First-principles data

crystal  symmetry  functional  result
AgTlSTe  I2₁2₁2₁  MACE-MPA-0 (machine-learned potential)  G_VRH 8.63 GPa; VRH Young's modulus 23.95 GPa; VRH Poisson's ratio 0.388; longitudinal sound velocity vl (polycrystalline) 2.721 km/s; speed of sound (shear waves, polycrystal) 1.166 km/s; Debye temperature derived from elastic moduli 125.1 K
Ag₂HgGeTe₄  I4̄2m  PET-OMAD-S (machine-learned potential)  G_VRH 13.71 GPa; VRH Young's modulus 37.28 GPa; C11 56.45 GPa; C12 39.24 GPa; C13 38.61 GPa; C33 53.21 GPa